First-principles data

Cd4HgSTe4 [No. 160]
functional: PBEsol
single-crystal elastic constant C44: 12.35 GPa
Poisson's ratio (Hill): 0.354
speed of sound (longitudinal, polycrystalline): 3.184 km s⁻¹
aggregate shear-wave velocity VS: 1.513 km s⁻¹
Debye temperature from elastic constants: 159.2 K

CdNi3 [No. 139]
functional: PET-OMat-S (machine-learned potential)
single-crystal elastic constant C44: 68.92 GPa
Poisson's ratio (Hill): 0.357
speed of sound (longitudinal, polycrystalline): 4.845 km s⁻¹
aggregate shear-wave velocity VS: 2.282 km s⁻¹
Debye temperature from elastic constants: 326.1 K

Ag3Pt [No. 139]
functional: EAM (force field)
single-crystal elastic constant C44: 66.00 GPa
Poisson's ratio (Hill): 0.360
speed of sound (longitudinal, polycrystalline): 3.899 km s⁻¹
aggregate shear-wave velocity VS: 1.823 km s⁻¹
Debye temperature from elastic constants: 243.3 K

In5AlAs4Sb2 [P3m1]
functional: PET-OMAD-S (machine-learned potential)
single-crystal elastic constant C44: 20.89 GPa
Poisson's ratio (Hill): 0.302
empirical-model Hv: 3.426 GPa
speed of sound (longitudinal, polycrystalline): 3.849 km s⁻¹
aggregate shear-wave velocity VS: 2.050 km s⁻¹
Debye temperature from elastic constants: 221.1 K

Sc2YAlO6 [R-3]
functional: SevenNet-0 (machine-learned potential)
single-crystal elastic constant C44: 55.71 GPa
Poisson's ratio (Hill): 0.276
speed of sound (longitudinal, polycrystalline): 7.692 km s⁻¹
aggregate shear-wave velocity VS: 4.279 km s⁻¹
Debye temperature from elastic constants: 618.1 K

C2MgNiO6 [No. 148]
functional: MACE-MPA-0 (machine-learned potential)
single-crystal elastic constant C44: 51.46 GPa
Poisson's ratio (Hill): 0.256
speed of sound (longitudinal, polycrystalline): 7.539 km s⁻¹
aggregate shear-wave velocity VS: 4.316 km s⁻¹
Debye temperature from elastic constants: 675.7 K

Zr6GeP2 [P-62m]
functional: SevenNet-0 (machine-learned potential)
single-crystal elastic constant C44: 52.64 GPa
Poisson's ratio (Hill): 0.352
speed of sound (longitudinal, polycrystalline): 5.424 km s⁻¹
aggregate shear-wave velocity VS: 2.593 km s⁻¹
Debye temperature from elastic constants: 323.1 K

AlFe5Mn2 [No. 139]
functional: MACE-MPA-0 (machine-learned potential)
single-crystal elastic constant C44: 136.0 GPa
Poisson's ratio (Hill): 0.282
speed of sound (longitudinal, polycrystalline): 5.613 km s⁻¹
aggregate shear-wave velocity VS: 3.091 km s⁻¹
Debye temperature from elastic constants: 454.7 K

Mo8V [No. 139]
functional: PET-OMat-S (machine-learned potential)
single-crystal elastic constant C44: 87.77 GPa
Poisson's ratio (Hill): 0.310
speed of sound (longitudinal, polycrystalline): 6.277 km s⁻¹
aggregate shear-wave velocity VS: 3.296 km s⁻¹
Debye temperature from elastic constants: 439.9 K

B3Co2 [No. 194]
functional: PET-OMat-S (machine-learned potential)
single-crystal elastic constant C44: 217.7 GPa
Poisson's ratio (Hill): 0.283
speed of sound (longitudinal, polycrystalline): 8.368 km s⁻¹
aggregate shear-wave velocity VS: 4.601 km s⁻¹
Debye temperature from elastic constants: 763.1 K

La2NdAg [I4/mmm]
functional: PET-OMat-S (machine-learned potential)
single-crystal elastic constant C44: 26.45 GPa
Poisson's ratio (Hill): 0.263
speed of sound (longitudinal, polycrystalline): 2.809 km s⁻¹
aggregate shear-wave velocity VS: 1.593 km s⁻¹
Debye temperature from elastic constants: 166.6 K

Co3PtY4 [No. 123]
functional: MACE-MPA-0 (machine-learned potential)
single-crystal elastic constant C44: 38.72 GPa
Poisson's ratio (Hill): 0.304
speed of sound (longitudinal, polycrystalline): 4.430 km s⁻¹
aggregate shear-wave velocity VS: 2.352 km s⁻¹
Debye temperature from elastic constants: 290.1 K